First-principles data

We ran r²SCAN ΔSCF on HSE06 geometries on an In atom (bonded to 6 O at 2.08 to 2.46 Å; 3.5 Å into the amorphous InGa3Zn2O8 from the interface) in a stack of amorphous HfO2 on an amorphous InGa3Zn2O8 substrate (remark: atoms' shifts narrowly missed their lab check; one small model of the interface) and found that its core-level In 3d binding-energy shift (relative to the mean line inside the amorphous InGa3Zn2O8) is -0.12 eV. When a shorted capacitor of wurtzite Al0.67Sc0.33N (0001) between Pt(111) electrodes (8 cation planes thick, ordered alloy with zigzag chains of the rarer cation, fcc Pt strained to fit the film, abrupt single-domain model, with 1/3 H added for each outermost cation at its top interface, polarized toward the top interface, planes counted from the interface that the polarization points away from) is calculated with r²SCAN+rVV10 (remark: not checked against measurements), the density of states at the Fermi level in cation plane 7 is 0.0054 per eV per cation and the density of states at the Fermi level in cation plane 8 is 0.015 per eV per cation. We ran rev-vdW-DF2 on the reaction Co(CH2CHCH2)(CO)3(g) + 2 SiHCl3(g) + 1/2 H2(g) → CoSi(s) + SiCl4(g) + 3/2 C2H4(g) + 3 CO(g) + 2 HCl(g) (remark: this method missed its lab check, putting depositions too far uphill) and found that its electronic reaction energy is 3.02 eV, its reaction free energy with each gas at 1 bar (200 °C) is 0.24 eV, its reaction free energy with each gas at 1 bar (300 °C) is -0.30 eV and its reaction free energy with each gas at 1 bar (400 °C) is -0.83 eV. When the reaction Rh(Me-amd)* → Rh* + Me-amd* on Al/Rh-terminated RhAl(110) (Me-amd: N,N'-dimethylacetamidinate) is calculated with harmonic transition-state theory on optB88-vdW//rev-vdW-DF2 (remark: the same calculation in rev-vdW-DF2 missed its lab check on barriers), the log10 of the forward rate constant in s⁻¹ (200 °C) is 12.1, the log10 of the forward rate constant in s⁻¹ (300 °C) is 12.2, the log10 of the forward rate constant in s⁻¹ (400 °C) is 12.3 and the log10 of the backward rate constant in s⁻¹ (300 °C, per site at unit coverages) is 10.8. We ran r2SCAN on In on Ga's site next to interstitial Ga in beta-Ga2O3 [C2/m] (charge +1, on the Ga site with 6 O at 1.94 to 2.07 Å) and found that its Bader charge of Ga (one atom 1.4 Å from the defect's centre, the lower in value of 2 sorts there) is 1.31 e, its Bader charge of Ga (one atom 1.4 Å from the defect's centre, the higher in value of 2 sorts there) is 1.37 e, its Bader charge of O (mean over 2 atoms 1.9 Å from the defect's centre) is -1.29 e, its Bader charge of O (one atom 2.4 Å from the defect's centre) is -1.31 e, its Bader charge of O (one atom 2.5 Å from the defect's centre) is -1.31 e and its Bader charge of O (mean over 2 atoms 2.9 Å from the defect's centre) is -1.29 e. When B in an interstitial position (B(i)) in tetragonal titanium aluminide (TiAl) [P4/mmm, #123] (most stable position, B coordination: 2 Al + 4 Ti, B precursor: B2H6, by-product: H2) is calculated with r2SCAN (remark: not checked against measurements; run without spin, though r2SCAN would give the crystal moments), the solution energy (without zero-point energy) is 0.20 eV and the solution energy (with zero-point energy) is -0.11 eV. When hydrogen interstitial at a 71° mixed dislocation with Burgers vector b = 1/2⟨111⟩ in cubic tungsten (W) [Im-3m, #229] (Burgers vector b = 1/2⟨111⟩, ξ = ⟨111⟩, glide on (110), linear defect density of 1 per 8.2 Å) is calculated with PBEsol, the distance from H to its nearest atom (in the bulk) is 1.83 Å and the Löwdin charge of H (in the bulk) is -0.12 e. When P42/nmc tetragonal Hf0.5Zr0.5O2 containing 6.25% silicon on the metal sites (epitaxial constraint: polar phase (001), biaxial strain +1%, orientation of lowest energy for this phase, 1 SQS, Hf15Zr15Si2O64) is calculated with r²SCAN+rVV10 (remark: not checked against measurements; the tetragonal cell is distorted, and is tetragonal only on average), the mean optical permittivity is 4.74. We ran CCSD(T)//ωB97X-D3(BJ) on the H-loss channel forming SbF⁻ in DEA to gaseous SbHF (remark: not checked against measurements) and found that its thermochemical threshold energy at 0 K is 1.26 eV. When the reaction SiH4(g) + Cl* → H* + SiH3Cl(g) (exchange with a surface group; the two bonds swap partners) at a surface Ge atom on chlorine-terminated Ge(111) surface (cell cross-section 1.25 nm² parallel to the surface) is calculated with r²SCAN+rVV10 (remark: not checked against measurements), the adsorption energy before reaction (negative if bound) is -0.13 eV, the reaction energy (from the separated reactants to the separated products) is -0.26 eV, the reaction energy (from the separated reactants to the adsorbed products, before desorption) is -0.47 eV and the desorption energy of the gaseous product is 0.22 eV. We ran PBEsol on interstitial O at the coincidence interface of tetragonal MoSi2(110) with TiN(001) (one solute per 1.06 nm² of interface, lattice-matched at 6:12 surface cells with a 1.7° twist, mismatch strain of 2.7% and -3.8% taken up by TiN) (remark: not checked against measurements; an idealized interface, with no sites tried inside the TiN) and found that its segregation energy from an interstitial site in bulk MoSi2 (negative if bound) (most stable site) is -3.17 eV. When Pca2_1 ZrO2:Mo with 12.5% Mo and 6.25% charge-compensating vacancies, both on the cation sublattice (no applied stress, random alloy modelled by one Zr26Mo4O64 SQS, single-domain, axis convention: 1 the longest axis, 3 parallel to P on the fluorite-referenced branch) is calculated with PBEsol (remark: not checked against measurements; functionals disagree widely), the piezoelectric constant d33,f of a clamped film (along c) is -5.85 pm/V. We ran transition-state theory on PBE0-D3(BJ) on the gas-phase reaction Ir(acac)(CO)2 + H2 → IrH(CO)2 + Hacac (acac: acetylacetonato) (remark: not checked against measurements; the saddle lies below the separated products; oxidative addition wasn't searched) and found that its log10 of the rate per molecule in s⁻¹ under 100 Pa of the co-reactant (200 °C) is -8.8, its log10 of the rate per molecule in s⁻¹ under 100 Pa of the co-reactant (300 °C) is -6.4 and its log10 of the rate per molecule in s⁻¹ under 100 Pa of the co-reactant (400 °C) is -4.8. When gas-phase ligand exchange between TiI4 and Al(N(CH3)2)3 to form Ti(N(CH3)2)I3 and Al(N(CH3)2)2I is calculated with ωB97M-V//ωB97X-D3(BJ) (remark: not checked against measurements; part of the path wasn't followed, so the barrier may be higher), the transition-state enthalpy at 298 K (relative to the separated reactants, singlet path) is -16.2 kJ/mol. We ran HSE06 ΔSCF on r²SCAN+rVV10 geometries on an N atom (in NH; bonded to H, and to O and Si of the surface) of reacted NH (turned into H2NO (with OH from the slab, on Si)) on hydroxylated α-quartz SiO2(0001) (9.7 geminal OH/nm²) (θ = 0.70 nm⁻²) (remark: its lab check passed, but had no case like this; other products may be lower) and found that its core-level N 1s binding energy (from the vacuum level of the adsorbate-free surface, calibrated to one measured line) is 405.81 eV. We ran rev-vdW-DF2//r²SCAN+rVV10 on the reaction H* + Cl* → HCl(g) (recombinative desorption) at the two atoms of one dimer (Ge-H and Sn-Cl) on Ge(001)-(2×1) with all other surface sites capped by H (cell cross-section 2.56 nm² parallel to the surface) (remark: not checked against measurements) and found that its reaction energy (to the separated products) is 1.53 eV, its reaction energy (to the adsorbed products, before desorption) is 1.34 eV and its desorption energy of the gaseous product is 0.19 eV.